DFT results

Task: estimate the r2SCAN result for the Sc-Ni-Pt compound ScNiPt2 (space group P4/mmm, No. 123).
Answer: magnetic moment per atom 0.2 Bohr magnetons per atom

Q: What does r2SCAN give for WBeB (space group P-6m2)?
A: The magnetic moment per atom is 0.0 Bohr magnetons per atom.

Q: What does r2SCAN give for GaSi3N5 (space group P63/mmc, No. 194)?
A: The magnetic moment per atom is 0.0 Bohr magnetons per atom.

Q: What does r2SCAN give for the Mg-Fe-Co compound MgFeCo2 (space group R-3m, No. 166)?
A: The magnetic moment per atom is 1.5 Bohr magnetons per atom.

Task: estimate the r²SCAN+rVV10 result for MnCo2As2 (manganese cobalt arsenide) (space group I4/mmm, No. 139).
Answer: magnetic moment per atom 0.0 Bohr magnetons per atom

Q: What does r2SCAN give for BaMg2Fe2Cu2P4 (space group I4mm, No. 107)?
A: The magnetic moment per atom is 0.0 Bohr magnetons per atom.

Task: estimate the r²SCAN+rVV10 result for Fe3Ni3Sb4 (space group P4/mmm) (remark: the magnetic order is undecided).
Answer: magnetic moment per atom 0.8 Bohr magnetons per atom

Q: What does r2SCAN give for SrRh2Ge4 (strontium rhodium germanide) (space group P21/c, No. 14)?
A: The magnetic moment per atom is 0.0 Bohr magnetons per atom.

Task: estimate the r²SCAN+rVV10 result for Al2Te2S (space group Imm2, No. 44).
Answer: magnetic moment per atom 0.0 Bohr magnetons per atom

Task: estimate the r2SCAN result for Mn2Co2C (space group P4/mmm).
Answer: magnetic moment per atom 1.9 Bohr magnetons per atom

Q: What does r²SCAN+rVV10 give for Mg2SnPBr3 (space group P21/m, No. 11)?
A: The magnetic moment per atom is 0.0 Bohr magnetons per atom.

Task: estimate the HSE06 result for MnAlZrO5 (manganese aluminum zirconium oxide) (space group Cmc21, No. 36).
Answer: magnetic moment per atom 0.0 Bohr magnetons per atom

Task: estimate the r2SCAN result for Be15AlSb5O28 (space group R3m, No. 160).
Answer: magnetic moment per atom 0.0 Bohr magnetons per atom

Task: estimate the r2SCAN result for NaYIrH6 (sodium yttrium iridium hydride) (space group F-43m, No. 216).
Answer: magnetic moment per atom 0.0 Bohr magnetons per atom

Q: What does r2SCAN give for MgAlON (space group P4/mmm)?
A: The magnetic moment per atom is 0.0 Bohr magnetons per atom.

Q: What does r2SCAN give for YScV2Ge2 (yttrium scandium vanadium germanide) (space group I4mm, No. 107)?
A: The magnetic moment per atom is 0.0 Bohr magnetons per atom.